Relaxed structures from a DFT study of the aqueous cleavage of the Sc-O bond of Sc(OH)2(H2O)-OSi(OH)3 (a cluster model of a silicate of Sc) by HF with H3O⁺; 3 further explicit waters, its parts already together

They can include metastable forms and fragments. Learned potentials proposed many of the starting structures.

The reactants' complex (1 F, 17 H, 11 O, 1 Sc and 1 Si atoms, charge +1, singlet), relaxed in B3LYP-D4 in a continuum of water:
31
pbc="F F F"
O -2.639 -0.43 3.192
Si -1.183 0.01 2.567
O -1.215 1.671 2.524
O -0.023 -0.566 3.558
O -0.953 -0.417 1.034
Sc -0.006 0.15 -0.575
O 0.686 -1.822 -1.046
O -1.715 -0.029 -1.896
O 0.974 1.016 -2.351
F 2.242 -0.925 2.401
O -0.905 0.874 -4.31
O 1.721 -3.049 1.002
O 1.884 0.497 0.393
O -0.557 2.202 -0.037
H -2.745 -1.34 3.506
H -1.29 2.182 3.343
H 0.883 -0.707 3.152
H 1.26 -1.958 -1.816
H -2.607 0.2 -1.593
H 1.903 0.84 -2.563
H 0.467 1.023 -3.199
H -1.621 0.286 -2.831
H -0.829 0.247 -5.048
H 1.085 -2.353 -0.277
H -1.268 1.688 -4.696
H 1.069 -3.585 1.477
H 1.933 -2.284 1.607
H 2.079 -0.059 1.233
H 2.143 1.411 0.586
H -0.789 2.274 0.922
H 0.018 2.952 -0.257

The products' complex (1 F, 17 H, 11 O, 1 Sc and 1 Si atoms, charge +1, singlet), relaxed in B3LYP-D4 in a continuum of water:
31
pbc="F F F"
O 2.056 -3.992 2.743
Si 1.406 -2.697 1.991
O 2.498 -1.936 0.994
O 0.893 -1.634 3.125
O 0.238 -3.269 1.032
Sc -0.666 0.399 -0.124
O 1.413 -0.014 -0.631
O -0.988 0.508 -2.326
O -2.667 1.231 0.094
F -0.178 0.39 1.769
O -0.101 2.564 -0.335
O 1.358 -0.435 -3.337
O -1.278 -1.49 -0.125
O -2.348 3.883 0.499
H 2.733 -3.855 3.423
H 3.282 -1.535 1.401
H 0.493 -0.811 2.755
H 1.865 -0.71 -0.094
H -0.216 0.194 -2.86
H -2.745 2.196 0.303
H -3.34 0.76 0.609
H -1.247 1.365 -2.699
H 0.754 2.845 0.029
H 1.574 -0.226 -1.581
H -0.774 3.213 -0.018
H 1.386 -1.338 -3.693
H 1.895 0.099 -3.945
H -0.37 -2.605 0.566
H -1.727 -1.875 -0.892
H -2.405 4.245 1.398
H -2.795 4.529 -0.071

An intermediate (1 F, 17 H, 11 O, 1 Sc and 1 Si atoms, charge +1, singlet), relaxed in B3LYP-D4 in a continuum of water:
31
pbc="F F F"
O 0.385 -2.931 1.087
Si -0.546 -2.149 -0.045
O -1.813 -1.393 0.695
O -1.322 -3.218 -1.019
O 0.439 -1.148 -0.798
Sc 1.013 0.672 -1.292
O 1.5 2.823 -1.661
O -0.416 1.686 0.11
O -0.656 0.806 -2.72
F 2.321 0.302 -2.656
O -2.743 0.606 -1.035
O -0.619 0.371 2.469
O 2.405 0.729 0.375
O 1.793 -0.932 2.38
H -0.038 -3.601 1.647
H -1.546 -0.779 1.42
H -0.796 -3.722 -1.658
H 0.916 3.539 -1.366
H -1.34 1.602 -0.206
H -0.716 1.582 -3.3
H -1.536 0.718 -2.269
H -0.437 1.303 1.024
H -3.696 0.704 -1.176
H 1.926 3.13 -2.477
H -2.619 -0.171 -0.444
H -0.962 0.748 3.293
H 0.258 -0.028 2.679
H 2.237 0.127 1.153
H 2.726 1.574 0.727
H 1.436 -1.773 2.011
H 2.448 -1.175 3.051

An intermediate (1 F, 17 H, 11 O, 1 Sc and 1 Si atoms, charge +1, singlet), relaxed in B3LYP-D4 in a continuum of water:
31
pbc="F F F"
O -1.629 1.477 -1.464
Si -0.5 1.869 -0.367
O 0.468 3.054 -0.924
O -1.065 2.37 1.088
O 0.298 0.462 -0.031
Sc -0.345 -1.727 -0.23
O 1.758 -2.102 0.488
O -0.789 -1.567 1.895
O -2.062 -0.962 -0.894
F -0.739 -3.598 -0.23
O -0.227 0.405 -3.695
O -0.207 0.719 3.162
O 0.509 -1.687 -2.23
O 2.14 0.272 1.832
H -1.973 0.52 -1.318
H 0.813 3.005 -1.829
H -1.484 3.238 1.19
H -0.59 1.419 2.588
H -0.597 -0.74 2.418
H 1.071 0.508 0.609
H -2.8 -1.486 -1.235
H -0.599 -2.319 2.477
H -0.823 0.888 -3.084
H 2.447 -2.322 -0.159
H -0.772 0.186 -4.466
H 2.118 -1.368 1.038
H -0.525 0.89 4.061
H 0.253 -0.921 -2.826
H 1.459 -1.836 -2.352
H 1.502 0.475 2.555
H 2.888 0.879 1.934
